WMoGe4, (110) film, about 9 Å thick, with V for the outermost Mo
functional: r²SCAN
calculated band gap: 0.00 eV

CaYCuTe3 (calcium yttrium copper telluride) [P21/m], (010) slab, 8.4 Å slab
functional: BLYP
calculated band gap: 1.41 eV

Bi3 Ga1 S3 Se3 [Pm]
functional: HSE
calculated band gap: 1.34 eV

CaAgGe2 (calcium silver germanide), thin film exposing the (010) face, around 8 Å in thickness, indices relative to the ordered structure's axes, outermost Ag exchanged for Cu
functional: GGA-PBEsol
calculated band gap: 0.00 eV

Y2Ni3B6 (yttrium nickel boride) [Cmmm]
functional: GGA-PBEsol
calculated band gap: 0.00 eV

K2NaCdF6 (potassium sodium cadmium fluoride) [I4/m], (100) slab, 12.0 Å slab
functional: HISS
calculated band gap: 0.00 eV

KMnSb (potassium manganese antimonide) [P4/nmm]
functional: PBEsol+DMFT
remark: not the ground state
calculated band gap: 0.00 eV

(100) intermetallic Pd2Zn5 surface [P4/mbm], 8.7 Å slab
functional: HSE
calculated band gap: 0.00 eV